LDA gives an atomically thin sheet of In4Se3S in Cm (2 layers) a hole mass (harmonic mean over directions) of 1.748 m_e.
LDA gives a neutral hydrogen interstitial in HfSiC2 in P63mc (under +0.8% of biaxial strain in the (0001) plane (on the ordered crystal's own axes), 32-atom cell, from the pure elements) (remark: doubtful: it includes the strain energy of another functional's geometry) a formation energy of 0.55 eV.